Formula  Symmetry  Case  Functional  Remark  Calculated VBM–CBM gap [eV]  observed
MgTaRh₂  P4/mmm, tetragonal  -  HSE06 hybrid DFT  doubtful: it relaxed to a cell whose proportions differ from the given one's by over 8%  0.00  -
Mg4Sn3S7  Imm2  at 1 GPa  DFT (PBEsol)  -  0.19  -
CoNi₈  I4/mmm, tetragonal  -  HSE06 hybrid DFT  -  0.00  -
BiSbTe3  -  sheet, +2% uniaxial strain along a shortest lattice vector  HSEsol  -  1.04  -
W  Fd3̄m, cubic  +1.5% isotropic strain within the (001) plane  MN12-SX  -  0.00  unstrained W (Im-3m): band gap 0 eV (a metal, no gap)
Hf₂TiSe₆  C2/m, monoclinic  -  HSE06+D3(BJ)  -  0.67  -
PtN2  Pa-3  -1.5% biaxial strain in the (111) plane  r2SCAN+rVV10  -  1.65  -
LuSF  P4/nmm, tetragonal  -  DFT (PBEsol)  -  1.13  -
Cu₂CdGeTe₄  I4̄2m, tetragonal  +1.2% isotropic strain within the (001) plane  HSE06 hybrid DFT  -  0.68  -
Ca₃Ag₂Al  P4/mmm, tetragonal  -  HSE06 hybrid DFT  -  0.00  -
In6AlAs2P5  Cm  -  B1WC  -  1.35  -
Mn₃N₂  I4/mmm, tetragonal  uniaxial ε_[001] = +3%, ε_⊥ = 0  r2SCAN meta-GGA  not the ground state  0.00  -
In₄NP₂Sb  P3m1, trigonal  P3m1 configuration, 20% heteroatomic pairs  HSE06 hybrid DFT  -  0.00  -
V₂Pd₃  I4/mmm, tetragonal  uniaxial ε_[110] = +3%, ε_⊥ = 0  OFR2  -  0.00  -
Nb  Im3̄m, cubic  -0.8% isotropic strain within the (110) plane  HISS+SOC  -  0.00  unstrained Nb (Im-3m): band gap 0 eV (a metal, no gap)
LaSn2BiO6  R-3  -  optB88-vdW  -  1.08  -